DFT results

an O vacancy near the interface of amorphous HfO2 on amorphous Al2O3, 4.1 Å into the amorphous HfO2 from interface 2, at a site bonded to 3 Hf by DFT (r2SCAN) (remark: one site in one model; the glass itself may hold the carrier; a lower structure may be missing; the same calculation in HSE06 missed its lab check) → ε(+2/+1) − E_VBM, a-HfO2 3.94 eV
H interstitial near the amorphous HfO2/amorphous SiO2 interface, amorphous HfO2 layer, 3.8 Å away from interface 1, bonded to 1 oxygen when the charge is +1 and to 3 hafnium when it is -1 by hybrid DFT (HSE06) (remark: one site in one model; one charge is only metastable; this method missed its lab check) → ε(+1/0) − E_VBM, a-HfO2 6.04 eV, trap depth below the conduction band of amorphous HfO2, +1/0 transition -0.48 eV, ε(+1/0) − E_VBM, a-SiO2 6.81 eV, trap depth below the conduction band of amorphous SiO2, +1/0 transition 0.66 eV
O interstitial near the amorphous HfO2/amorphous In3GaZn2O8 interface, 0.9 Å into the amorphous HfO2 from interface 1, bonded to 2 Hf + 1 O at charge +1, bonded to 1 Hf + 1 In + 1 Zn at charge -2 by hybrid DFT (HSE06) (remark: one site in one model; this method missed its lab check) → ε(0/-2) − E_VBM, a-HfO2 2.02 eV, trap depth below the conduction band of amorphous HfO2, 0/-2 transition 3.53 eV
O vacancy near the amorphous HfO2/amorphous InGaZnO4 interface, at a depth of 2.7 Å in amorphous InGaZnO4 from interface 1, with 1 Ga, 1 In and 1 Zn nearest neighbors by hybrid DFT (HSE06) (remark: one site in one model; one charge is only metastable; the glass itself may hold the carrier; a lower structure may be missing; this method missed its lab check) → ε(+2/0) − E_VBM, a-HfO2 2.47 eV, trap depth below the conduction band of amorphous HfO2, +2/0 transition 3.08 eV